optB86b-vdW on r²SCAN geometries run on W (Pm-3n), solute Bi atoms (remark: the same calculation in r2SCAN missed its lab check on differences between solutes) finished: Q_vac (equilibrium, from the most stable site) = 5.57 eV
RPBE on r²SCAN geometries run on Au (Fm-3m), solute La atoms (remark: the same calculation in r2SCAN missed its lab check on differences between solutes) finished: Q_vac (equilibrium, from the most stable site) = 0.30 eV